Calculated properties

When the point defect F_O in HZO (space group Pc) (polar o-phase, alternating Hf/Zr (001) layers, q = -1, 3-coordinate O site, defect point group C1) is calculated with r²SCAN, the mean F–Zr distance (defect F to 2 Zr neighbours) is 2.228 Å and the net μ_spin is 0 μ_B.